gaseous Ru(CO)4(OH2) was studied in PBE0-D3(BJ), where its total dipole moment equals 4.53 D, its HOMO level equals -6.38 eV, its calculated HOMO–LUMO gap equals 4.05 eV, its zero-point vibrational energy (ZPVE) equals 152.5 kJ mol⁻¹, its S⦵(298 K) equals 464 J/(mol K) and its harmonic wavenumber of the strongest infrared band equals 2058 cm^-1.
one H2 molecule on free-standing graphene with a divacancy whose 4 rim atoms are replaced by N was studied in r2SCAN+rVV10 (remark: r2SCAN+rVV10 missed its lab check on the few such cases measured; the molecule can also react with the sheet), where its E_ads (physisorption, negative = bound) equals -0.104 eV.
Within r2SCAN, Ga on Si's site next to Zn on Si's site in diamond cubic Si (space group Fd-3m) (in its lowest form at each charge) is found to have a lowest principal value of the elastic dipole tensor for q = -1, E_F = E_VBM (positive = expansive) of -4.7 eV, a middle eigenvalue of the elastic dipole tensor, charge state -1, E_F at the valence band maximum (positive for lattice expansion) of 8.2 eV and a highest principal component of the elastic dipole tensor, P_max (charge state -1, Fermi level at the valence band maximum, positive for expansion of the host) of 8.2 eV.
Ce-substituted Pca2₁ ZrO2, 12.5% of cation sites (cell relaxed to zero stress, single Zr28Ce4O64 SQS, lowest-energy polarization inversion path found with no imposed uniformity, 32 f.u.) was studied in HSE06 on r2SCAN+rVV10 geometries (remark: not checked against measurements), where its activation barrier for ferroelectric switching equals 22.3 meV per formula unit.
Within r2SCAN, Pca2₁ ZrO2 with Al on 6.25% and W on 3.12% of the cation sites (fully relaxed, one Zr29Al2WO64 special quasirandom structure (SQS), single-domain, x_1 along the long axis and x_3 along P, with P referenced to fluorite) (remark: not checked against measurements) is found to have a stiffness coefficient C11 of 266 GPa, a stiffness coefficient C22 of 366 GPa, a stiffness coefficient C33 of 372 GPa, a stiffness coefficient C23 of 125 GPa, a stiffness coefficient C13 of 78 GPa and a stiffness coefficient C12 of 106 GPa.
Within PBEsol, layer-ordered wurtzite GaN with Sc on 25% of cation sites, filling one basal plane after the next adjacent one (unstressed, Ga36Sc12N48 simulation cell, collective (uniform) polarization switching through a layered hexagonal intermediate structure) (remark: the same calculation in r2SCAN+rVV10 missed its lab check; real films switch at far lower fields) is found to have an E_c,int from the path's maximum slope, forward direction of 34.7 MV/cm and an ideal coercive field from the steepest point of the switching energy profile, backward of 34.7 MV/cm.
Randomly placed interstitial O atoms in Ru (space group #194) (N_defects/N_sites = 3.1/100) was studied in PBEsol, where its ρ equals 12.4 g/cm^3 and its ΔV/V_0 vs. the defect-free crystal with equal site count (uncertainty ≥ 0.5 percentage points) equals 2.4 %.
a freestanding (112)-oriented tetragonal Hf0.5Zr0.5O2 (P42/nmc) thin film with a thickness of 4 cation layers (Miller indices referred to a 3.6 × 3.6 × 5.2 Å cell, alternating Hf and Zr planes, clean surface) was studied in r2SCAN+rVV10 (remark: not checked against measurements), where its relative energy of the parent bulk polymorph, referenced to bulk monoclinic P21/c equals 94.9 meV per cation.
[Au(NH3)3(H2O)]3+ in water (SP-4 geometry, singlet spin state) was studied in B3LYP-D4/C-PCM with no outer waters, where its shortest bond length from Au to ammonia equals 2.020 Å, its longest bond length from Au to ammonia equals 2.051 Å and its gold–water bond length equals 2.055 Å.
The etch reaction 1/2 La2O3(s) + 3 HCl(g) + PEt3(g) → LaCl3(PEt3)(g) + 1.5 H2O(g) of crystalline La2O3 (space group P-3m1) was studied in RPBE//r2SCAN+rVV10 (remark: only r2SCAN+rVV10 has a lab check's verdict), where its overall reaction energy, normalized per atom removed equals -1.44 eV.
Within r2SCAN+rVV10, a substrate-free ZrO2 film with a thickness of 8 cation layers, cut parallel to the (011) plane of the polar Pca21 crystal (polar c axis, 1×2 supercell, 1 OH⁻ adsorbed on the positive surface and as many H⁺ on the negative surface per 76 Å² cell) (remark: not checked against measurements) is found to have a cation interlayer distance d_1,2, counted from the positive polar face of 1.295 Å, a cation interlayer distance d_2,3, counted from the positive polar face of 2.156 Å, a cation interlayer distance d_3,4, counted from the positive polar face of 1.634 Å, a cation interlayer distance d_4,5, counted from the positive polar face of 1.927 Å, a cation interlayer distance d_5,6, counted from the positive polar face of 1.727 Å and a cation interlayer distance d_6,7, counted from the positive polar face of 1.968 Å.
NH3 adsorbed on Ni-terminated δ-Ni2Si(100) (axes b < a < c) was studied in r2SCAN+rVV10//rev-vdW-DF2 (remark: the same calculation in rev-vdW-DF2 missed its lab check on binding energies), where its adsorption Gibbs free energy ΔG_ads(T, p) at T = 200 °C and p = 10 Pa, harmonic approximation equals -0.25 eV, its adsorption Gibbs free energy ΔG_ads(T, p) at T = 300 °C and p = 10 Pa, harmonic approximation equals -0.04 eV and its adsorption Gibbs free energy ΔG_ads(T, p) at T = 400 °C and p = 10 Pa, harmonic approximation equals 0.17 eV.
One impact of a neutral 5 eV Cl atom on bare (111) face of Cu (normal incidence, aimed 0.1 Å from the topmost Cu atom, impact parameters 0.10 Å to top-layer Cu and 1.36 Å to Cu lying 2.1 Å below the top, slab temperature 0 K) was studied in PBEsol on r2SCAN geometries (remark: not checked against measurements; one trajectory, not a mean), where its lasting energy change (of the relaxed slab holding the Cl and whatever left it, at rest, over the untouched slab and the free projectile) equals -3.68 eV.
Within transition-state theory on optB88-vdW//r2SCAN+rVV10, tricarbonyl(trimethylenemethane)ruthenium adsorbed on a full inhibitor layer of trimethoxy(propyl)silane (bound by Si(nPr)(OMe)3 + H* → SiC5H13O2* + CH4O; 2.8 per nm²), less one molecule per cell, on amorphous SiO2 surface with an OH density of 4.1 nm⁻² (surface cell area 1.45 nm²) (remark: not checked against measurements; one patch of a glass that a learned potential made; the slab has a lower form; with estimated vibrations) is found to have an Arrhenius activation energy E_a,des for desorption of the intact molecule, T = 250 °C of 0.97 eV, a common logarithm of k_des in s⁻¹ for the molecularly adsorbed species leaving intact at 150 °C of 6.0, a common logarithm of k_des in s⁻¹ for the molecularly adsorbed species leaving intact at 250 °C of 8.2 and a common logarithm of k_des in s⁻¹ for the molecularly adsorbed species leaving intact at 350 °C of 9.7.
Within TASK on r2SCAN geometries, crystalline InGaZnO4 (R3m) at a substitutional Zr doping level of 3.1×10²¹/cm³ (Ga-site fraction 25%) (ordered uncharged dopants in a crystal with separate gallium and zinc layers, r2SCAN-optimized lattice of the undoped material, spin-orbit effects ignored) (remark: not checked against measurements) is found to have an electron Fermi energy (E_F − E_c) with the donors replaced by host atoms and their electrons compensated by jellium of 1.933 eV.
Within r2SCAN+rVV10 with HSE06 band edges, Sb on Zn's site in ZnTe (space group F-43m) (remark: spin-orbit coupling matters here, and is left out; a charge may not be stable) is found to have a (+2/+1) double donor level above the valence band of 0.10 eV, a (+2/+1) double donor level below the conduction band of 2.23 eV, a (-1/-2) double acceptor level above the valence band of 2.21 eV and a (-1/-2) double acceptor level below the conduction band of 0.11 eV.
Within LAK + Boltzmann transport with a constant mean free path, LuNiGa (space group Pnma) (r2SCAN structure, axes b < a < c) (remark: the same calculation in r2SCAN missed its lab check; so anisotropic that a polycrystal's value can lie far from the mean) is found to have an effective carrier density derived from the magnitude of the averaged Hall coefficient at 295 K of 2.23 ×10²² cm⁻³ and a Hall mobility at 295 K normalized to a 1 nm mean free path of 1.90 cm2/V·s.
An ordered alloy with S on 1 of 8 N sites in AlN (space group #186) (wurtzite phase, neutral Al8N7S cell with P3m1 symmetry, sheared on the (10-10) plane in the [-12-10] direction, all other stresses relaxed to zero) was studied in RPBE (remark: not checked against measurements; earlier instabilities weren't tested), where its theoretical shear strength at the first true-stress peak equals 15.7 GPa, its engineering shear strain at peak shear stress equals 22.6 % and its change in ideal shear strength relative to the pure host equals -12.5 %.
Within r2SCAN + Boltzmann transport, Pmmn Cu3Al(100) with one adsorbed H atom per cell (92 Å² surface cell, with the a axis shorter than b) (remark: this method missed its lab check on pure metals) is found to have a complement of the specularity parameter, 1 - p (0 for specular scattering) of 0.250, an excess resistivity × film thickness per surface, thick-film limit, mean over current directions of 4.18 μΩ cm nm, a Δρ·d per surface, thick-film limit, I ∥ [001] of 3.72 μΩ cm nm, a Δρ·d per surface, thick-film limit, I ∥ [010] of 4.65 μΩ cm nm, a cross section for diffuse scattering per defect of 13.3 Å² and an added resistivity × thickness versus the clean surface, scaled to one defect per nm² of 2.23 μΩ cm nm.
Cu substituting for Ni at the Σ3 (112)[1-10] symmetric tilt grain boundary in CsCl-type NiAl (substituting on the most open Ni site, one solute atom per 0.80 nm²) was studied in r2SCAN (remark: not checked against measurements), where its solute segregation energy, referenced to a substitutional site in bulk NiAl (negative values favour segregation) equals 0.02 eV.
Within rev-vdW-DF2, a two-quintuple-layer α-In2Se3 slab (tetrahedral sides adjoining the van der Waals gap) during interlayer slip from AcBbA-BcCaB to AcBbA-CaAbC (site letters run upward through the stack, cations lowercase and anions uppercase) (remark: not checked against measurements; a layer's own planes slip at some shifts, so it may keep its form only by symmetry; sensitive to the choice of valence shells) is found to have a FK-model line energy of a shear stacking boundary of 0.632 eV/nm, a tensile domain wall energy γ_DW from the Frenkel-Kontorova model of 1.141 eV/nm and a tensile domain wall thickness in the FK model of 6.29 nm.
Within PBEsol in Quantum ESPRESSO on r2SCAN+rVV10 geometries, a polar o-phase (Pca21) HfO2 (001) layer between two grounded Ni-terminated NiSi2 (001) contacts (film thickness 8 cation planes, fluorite-structured NiSi2 strained in-plane to match the film, atomically sharp interfaces, single-domain state, P measured from cubic fluorite) (remark: not checked against measurements; the electrode is strained by up to 6.7%) is found to have an out-of-plane electric field in the film (negative when opposite to the polarization) of 0.9 MV/cm.
Within optB88-vdW//rev-vdW-DF2, the reaction Rh(C2H4)2(Cp)* → Rh(C2H4)2* + (Cp)* on Rh(111) precovered with 12.7 H per nm² (supercell area of 1.57 nm²) (remark: the same calculation in rev-vdW-DF2 missed its lab check on clean surfaces' barriers; any barrier to entering the layer is left out; DFT didn't follow the whole path; the saddle is mainly another motion than the bond's breaking) is found to have a transition-state energy referenced to the vapour-phase reactant of -0.59 eV.
isolated Sn atom on defective free-standing ML 1T-HfS2 (one V_S, upper S sublayer) (adsorbed state for incidence from below) was studied in r2SCAN+rVV10, where its q_Bader(Sn) equals 0.74 e, its minimum Sn–S distance equals 2.60 Å and its minimum Sn–Hf distance equals 3.04 Å.
the gas-phase reaction BHCl2 → BCl2 + H was studied in ωB97M-V//PBE0-D3(BJ) (remark: not checked against measurements), where its bond dissociation energy at 298 K (as an enthalpy) equals 443.7 kJ mol⁻¹, its ΔG_rxn at 298 K and 1 bar equals 409 kJ mol⁻¹, its ΔG_rxn at 500 K and 1 bar equals 384 kJ mol⁻¹ and its ΔG_rxn at 700 K and 1 bar equals 359 kJ mol⁻¹.
Within DD-RSH-CAM, Mg on As's site in monoclinic As2Se3 (space group P21/c) (on the 4e site with 3 Se neighbours at a mean 2.42 Å) (remark: this method missed its lab check) is found to have a lower limit of the stable charge states of -1 e.
Within binary-encounter-Bethe (BEB) theory on Hartree-Fock orbitals with an ωB97M-V threshold, gaseous FCO (name: fluoroformyl radical) (remark: not checked against measurements) is found to have a total cross section for ionization by electron impact at 100 eV of 3.62 Å², a total cross section for ionization by electron impact at 200 eV of 3.30 Å², a total cross section for ionization by electron impact at 500 eV of 2.16 Å² and a total cross section for ionization by electron impact at 1000 eV of 1.37 Å².
Within ωB97M-V/C-PCM//B3LYP-D4, the wet-etch step in which HBr in water breaks the Al-N bond of the AlN cluster model Al(OH)2(H2O)-NHAl(OH)2(H2O) (extra explicit H2O: 3, etchant: 1 mol/L, preassociated, pathway: direct, no adduct) (remark: this method missed its lab check; includes the metal's uptake of water; the metal may hold too few waters; forms with a further bridge, which can be much lower, were left out) is found to have a free energy of the pre-reaction complex with respect to the isolated reactants at 25 °C of -44.0 kJ mol⁻¹, a Gibbs energy at 25 °C of the activated complex (forming Al···Br, breaking Al···N) minus that of the isolated reactants of 13.3 kJ mol⁻¹ and a Gibbs energy ΔG of the post-reactive complex relative to the reactants at infinite separation (25 °C) of -73.8 kJ mol⁻¹.
Within HSE06 on r2SCAN+rVV10 geometries, Ge-doped monoclinic ZrO2 (P21/c) with 6.25% of cation sites substituted (on a (001) polar-phase template at -2% epitaxial strain, in its own energetically favored orientation, one Zr30Ge2O64 quasirandom configuration) (remark: not checked against measurements) is found to have a ΔE vs. polar Pca21 film of -49.7 meV per formula unit.
Within transition-state theory on HSE06-D3(BJ)//r2SCAN+rVV10, tetrakis(dimethylamido)hafnium adsorbed on a full inhibitor layer of pyrrole (bound by pyrrole + OH* → C4H4N* + H2O; 3.3 per nm²) on amorphous HfO2 with 6.7 OH per nm² (1.19 nm² cell) (remark: not checked against measurements; one patch of a glass that a learned potential made; with estimated vibrations) is found to have an Arrhenius activation energy E_a,des for desorption of the intact molecule, T = 250 °C of 0.99 eV, a common logarithm of k_des in s⁻¹ for the molecularly adsorbed species leaving intact at 150 °C of 7.3, a common logarithm of k_des in s⁻¹ for the molecularly adsorbed species leaving intact at 250 °C of 9.6 and a common logarithm of k_des in s⁻¹ for the molecularly adsorbed species leaving intact at 350 °C of 11.1.
the reaction Ru(dmbd)(CO)3* → Ru(CO)3* + dmbd* on Ru/Si-terminated CsCl-type RuSi(110) (dmbd: 2,3-dimethylbutadiene) was studied in RPBE//rev-vdW-DF2 (remark: this method puts whole depositions too far uphill), where its Δ_rE for separately adsorbed species equals -0.85 eV.
Within LC-ωPBE-D3(BJ)/SMD//B3LYP-D4, the aqueous cleavage of the Si-N bond of Si(NH2)3-NHSi(NH2)3 (a cluster model of silicon nitride) by water (helped by H3PO4) (3 further explicit waters, etchant at 1 mol/L, associative path) (remark: this method missed its lab check; probably overstates the barrier, as another protonated group would leave first; ωB97M-V's Si-N barriers are far below those from measured etch rates) is found to have an overall free-energy barrier ΔG‡ (25 °C, largest climb from the reactants or any earlier minimum, even an off-pathway one) of 48.6 kJ mol⁻¹ and a log10 k (Eyring, per bond, k in s⁻¹, 25 °C, 1 M etchant) of 4.3.